First-principles data

[optB86b-vdW] Y2NiZn7 (P-4m2), neutral Ni-on-Zn antisite (site 1 of 5), 30-atom cell, from the pure elements (remark: doubtful: it includes the strain energy of another functional's geometry): E_f = -0.02 eV
[HISS] La2NiTiO6 (R-3), (11-20) surface, 11.1 Å film (remark: not the ground state): electron affinity = 2.13 eV
[HLE17] orthorhombic Ba2SrAg (Pnma), (010) slab, 11.1 Å film: vacuum work function = 2.38 eV
[HSE] rhombohedral KBrF6 (R-3m), sodium on the potassium site, 1 in 8: cell parameter a = 7.705 Å, lattice parameter c = 7.437 Å, avg. dopant–NN distance (12 neighbors) = 2.893 Å, change in cell volume per atom = -1.275 %